compound  system  functional  remark  H–N distance of the forming or breaking bond in the activated complex [Å]  Hf–O distance of the forming or breaking bond in the activated complex [Å]  O–H distance of the forming or breaking bond in the activated complex [Å]  Hf–N distance of the forming or breaking bond in the activated complex [Å]
amorphous HfO2 with 6.7 OH per nm²  reaction O-H* + Hf(NMe2)4 → O-Hf(NMe2)3* + HNMe2 (Hf(NMe2)4 = tetrakis(dimethylamido)hafnium) at a full inhibitor layer of (dimethylamino)trimethylsilane (bound by SiMe3(NMe2) + H* → SiC3H9* + C2H7N; 2.5 per nm²), 1.19 nm² cell  r2SCAN+rVV10  one patch of a glass that a learned potential made  1.50  2.24  1.10  2.23